Calculated properties

1. Cs2UO4 in Cmmm, No. 65: r²SCAN+D4 relative permittivity εr (electronic contribution, averaged over directions) 2.846, isotropically averaged refractive index n(λ → ∞) 1.687
2. ScIn3AlN5 in Imm2, +2% biaxial strain in the (001) plane: r²SCAN energy difference ΔE with respect to the unstrained lattice 4.658 meV atom⁻¹, half-trace of the in-plane stress tensor (compression negative) 2.585 GPa